ordered W₀.₇₅Mo₀.₂₅Se₁.₅Te₀.₅ (Cm, No. 8), chlorine substitutional on tellurium, sublattice concentration 1/4 / MGGAC / computed E_LUMO − E_HOMO: 0.000 eV
GdVO₄ (gadolinium vanadate) (I4₁/a, No. 88), (001)-oriented surface, film thickness 8.5 Å / MACE-MPA-0 (machine-learned potential) / surface formation energy: 0.68 J/m^2
RuNi₈ (I4/mmm, No. 139), neutral nickel vacancy (next to 10 Ni and 2 Ru), 27-atom simulation cell / PBEsol+DMFT / max. long-lived d moment (PM state): 0.563 μB / largest instantaneous d-shell magnetic moment: 1.629 μB
Bi₄As₂Se₃ (P3̄m1, No. 164), germanium substitutional on arsenic, sublattice concentration 1/8 / HSE06+D3(BJ) (remark: doubtful: it includes the strain energy of another functional's geometry) / substitutional energy: 1.20 eV